Simulation summary

crystal, symmetry, system, theory, distance between In and its nearest neighbor C in the 0 charge state [Å], displacement of In from the lattice site in charge state 0 [Å], distance between In and its nearest neighbor C in the -1 charge state [Å], displacement of In from the lattice site in charge state -1 [Å]
3C-SiC, F-43m, In on Si's site, r²SCAN, 2.09, 0.11, 2.11, 0.00